{"formula": "LaNiGe (lanthanum nickel germanide)", "sg": "P6_3/mmc", "xc": "r2SCAN meta-GGA", "DOS near EF (about ±0.2 eV) [states/eV per atom]": 0.974}
{"formula": "Zr2S (zirconium sulfide)", "sg": "P6_3/mmc", "case": "pressure: 7.5 GPa", "xc": "r2SCAN+SOC", "DOS near EF (about ±0.2 eV) [states/eV per atom]": 0.379}
{"formula": "Mg2AlSi2 (magnesium aluminum silicide)", "sg": "Immm", "case": "+1.6% axial strain along [010] at fixed cross-section", "xc": "DFT (PBEsol)", "DOS near EF (about ±0.2 eV) [states/eV per atom]": 0.375, "strain energy [meV per atom]": 2.137, "tension-positive uniaxial stress [GPa]": 2.204}
{"formula": "Hf6NiGa2", "sg": "P-62m", "case": "-1.5% uniaxial strain along [0001]", "xc": "rSCAN", "DOS near EF (about ±0.2 eV) [states/eV per atom]": 0.919}
{"formula": "WReSeS3", "case": "two-dimensional structure", "xc": "DFT (PBEsol)", "DOS near EF (about ±0.2 eV) [states/eV per atom]": 0.443}
{"formula": "RuB2", "sg": "Pmmn", "xc": "vdW-DF-cx", "DOS near EF (about ±0.2 eV) [states/eV per atom]": 0.218}
{"formula": "YbCuGe (ytterbium copper germanide)", "sg": "P6_3/mmc", "xc": "PBEsol+SOC", "DOS near EF (about ±0.2 eV) [states/eV per atom]": 0.461}
{"formula": "1T-PtSe2", "sg": "P-3m1", "case": "+3.38% shear strain between [1-100] and [11-20]", "xc": "rVV10", "DOS near EF (about ±0.2 eV) [states/eV per atom]": 0.274, "average band velocity magnitude at EF [10⁵ m/s]": 4.065, "strain energy [meV per atom]": 4.211, "shear stress σs [GPa]": 1.829}
{"formula": "Hf-Mo-Ni-Ga compound HfMoNiGa5", "sg": "Pmm2", "xc": "WC", "DOS near EF (about ±0.2 eV) [states/eV per atom]": 0.515}
{"formula": "Ba-Rh-Zn compound BaRh3Zn2", "sg": "P6/mmm", "case": "ε_biax = -1.2% in the (0001) plane", "xc": "DFT (PBEsol)", "remark": "doubtful: the average over energy may be far from the value at the Fermi level itself, and can even change the other way", "DOS near EF (about ±0.2 eV) [states/eV per atom]": 1.148}
{"formula": "Cd3N2 (cadmium nitride)", "sg": "P-3m1", "xc": "r2SCAN meta-GGA", "DOS near EF (about ±0.2 eV) [states/eV per atom]": 0.085}
{"formula": "4H-Ag", "sg": "P63/mmc", "case": "-3% uniaxial strain along [0001], other dimensions held", "xc": "DFT-LDA", "DOS near EF (about ±0.2 eV) [states/eV per atom]": 0.275, "average band velocity magnitude at EF [10⁵ m/s]": 13.51}